Calculated properties

## AlNiTa(011) surface (No. 38)
DFT (r2SCAN) results
surface energy γ: 2.54 J m-2

## AuRbS3(110) surface (No. 15)
DFT (r2SCAN) results
surface energy γ: 0.15 J m-2

## Ba4LaO5(001) surface (No. 87)
DFT (r2SCAN) results
surface energy γ: 0.37 J m-2

## RbHg2In4 (I4/mmm), (411) surface
r²SCAN+rVV10 results
surface energy γ: 0.38 J m-2

## Cd4S3Se(110) surface (No. 215)
r²SCAN+rVV10 results
surface energy γ: 0.55 J m-2

## MnNi7(110) surface (No. 225)
DFT (r2SCAN) results
surface energy γ: 2.43 J m-2

## AgPd(211) surface (No. 221)
DFT (r2SCAN) results
surface energy γ: 1.36 J m-2

## Sc2RuAl3 (P63/mmc), (21-30) surface
DFT (r2SCAN) results
surface energy γ: 1.62 J m-2

## As2In2Sr(10-11) surface (No. 194)
r²SCAN+rVV10 results
surface energy γ: 0.86 J m-2

## B4Mn2Mo(110) surface (No. 71)
DFT (r2SCAN) results
surface energy γ: 2.15 J m-2

## HfZr7(103) surface (No. 71)
DFT (r2SCAN) results
surface energy γ: 1.75 J m-2

## GePdTi(10-10) surface (No. 189)
DFT (r2SCAN) results
surface energy γ: 1.79 J m-2

## Fe2O5Ti(100) surface (No. 36)
DFT (r2SCAN) results
surface energy γ: 0.98 J m-2

## Ag2CdZn3Ga2S8 (P-4), (100) surface
r²SCAN+rVV10 results
surface energy γ: 0.68 J m-2

## GaGeTi(010) surface (No. 63)
DFT (r2SCAN) results
surface energy γ: 1.13 J m-2

## Sr2ZnAl7 (P4mm), (112) surface
DFT (r2SCAN) results
surface energy γ: 0.89 J m-2

## Ca2O7V2(100) surface (No. 2)
DFT (r2SCAN) results
surface energy γ: 0.53 J m-2

## Cu3Si2Sr(201) surface (No. 12)
DFT (r2SCAN) results
surface energy γ: 0.92 J m-2

## SSi(010) surface (No. 63)
DFT (r2SCAN) results
surface energy γ: 0.03 J m-2

## Ca2Pd2In (C2/c), (11-3) surface
DFT (r2SCAN) results
surface energy γ: 0.92 J m-2

## BeTe2Zn(102) surface (No. 122)
DFT (r2SCAN) results
surface energy γ: 0.37 J m-2

## BiCaIn2(001) surface (No. 123)
r²SCAN+rVV10 results
surface energy γ: 0.55 J m-2

## Ca2Ir3Al9 (Cmcm), (100) surface
DFT (r2SCAN) results
surface energy γ: 1.54 J m-2

## Li2MgGeTe4 (I-42m), (114) surface
DFT (r2SCAN) results
surface energy γ: 0.36 J m-2

## MgInGaO4 (P4122), (211) surface
DFT (r2SCAN) results
remark: may be polar
surface energy γ: 1.60 J m-2

## Br6IrMg(001) surface (No. 5)
DFT (r2SCAN) results
surface energy γ: 0.03 J m-2

## Mg5CdS6 (P31m), (21-30) surface
DFT (r2SCAN) results
surface energy γ: 0.62 J m-2

## CaNiSn3(131) surface (No. 65), no spin
DFT (r2SCAN) results
surface energy γ: 0.77 J m-2

## wolframite-type O4ScTa(010) surface
DFT (r2SCAN) results
surface energy γ: 1.04 J m-2

## Au2PdY(100) surface (No. 59)
DFT (r2SCAN) results
surface energy γ: 1.11 J m-2

## Mg2GaSbN4 (Pc), (210) surface
DFT (r2SCAN) results
remark: may be polar
surface energy γ: 1.85 J m-2

## HgMgSe4Zn2(103) surface (No. 82)
DFT (r2SCAN) results
surface energy γ: 0.51 J m-2